First-principles data

Mg₅Cd₃Hf₄O₁₆ in Pm, monoclinic
functional: r2SCAN+rVV10
volume: 11 Å³/atom

NaTaO₃ in R-3, rhombohedral
functional: HSE06
computed least direct gap: 6.39 eV
computed band gap with spin-orbit coupling: 6.32 eV
lab value: NaTaO3 (perovskite, Pnma): band gap = 4.0 eV (powder, solid-state synthesis at 850 °C), band gap = 4.0 eV (approximate)

Ga9Al7O24 in Pm
functional: r2SCAN
net magnetic moment: 0.0 μB/atom

SrLa5W2O12Cl5 in P-1
functional: HSE06
computed band gap: 4.6 eV